DFT results

Calculations on monoclinic zirconium molybdate [No. 15] with MS0 yield a median photon energy hν for optical transitions of 6.864 eV.
Calculations on β-cristobalite silica [No. 122] with PBEsol yield a median photon energy hν for optical transitions of 12.83 eV.
With CAM-B3LYP, we obtain for sodium antimony disulfide (NaSbS<sub>2</sub>) [No. 12] a median photon energy hν for optical transitions of 7.091 eV.
With PBEsol, we obtain for PbMgSnSe3 [C2] (remark: doubtful: it relaxed to a cell whose proportions differ from the given one's by over 8%) a median photon energy hν for optical transitions of 2.604 eV.
Calculations on hafnium germanate (HfGeO<sub>4</sub>) [No. 125] with r2SCAN yield a median photon energy hν for optical transitions of 10.00 eV.
With HSE06, we obtain for Hg<sub>2</sub>MgBe<sub>2</sub>Se<sub>3</sub>Te<sub>2</sub> [No. 8] a median photon energy hν for optical transitions of 5.364 eV.
Calculations on Cu<sub>2</sub>HfS<sub>3</sub> [No. 11] with B1WC yield a median photon energy hν for optical transitions of 5.203 eV.
With r2SCAN, we obtain for CsRbLiSb [No. 11] a median photon energy hν for optical transitions of 3.214 eV and an excess enthalpy over a mechanical mixture of Cmcm Cs<sub>2</sub>LiSb and Cmcm Rb<sub>2</sub>LiSb of -1.789 meV atom⁻¹.
Calculations on tetragonal germanium dioxide with SCAN yield a median photon energy hν for optical transitions of 11.07 eV.
With r2SCAN, we obtain for CaGe<sub>2</sub>O<sub>5</sub> [No. 2] a median photon energy hν for optical transitions of 10.60 eV.
Calculations on Cs<sub>2</sub>CdTiO<sub>4</sub> [No. 82] with BEEF-vdW yield a median photon energy hν for optical transitions of 7.405 eV.
With evGW0@PBEsol, we obtain for GeSeTe [No. 24] a median photon energy hν for optical transitions of 4.345 eV.
With HSE06, we obtain for Cu2GaAlS4 [Fmm2] a median photon energy hν for optical transitions of 7.381 eV.
Calculations on Na<sub>5</sub>LiBi<sub>2</sub>O<sub>8</sub> [No. 65] with r2SCAN yield a median photon energy hν for optical transitions of 5.655 eV.
Calculations on Cu<sub>2</sub>SiSeTe<sub>2</sub> [No. 36] with r2SCAN yield a median photon energy hν for optical transitions of 3.213 eV.
With PBEsol+D3(BJ), we obtain for CsHg<sub>2</sub>TlSe<sub>4</sub> [No. 23] a median photon energy hν for optical transitions of 3.581 eV.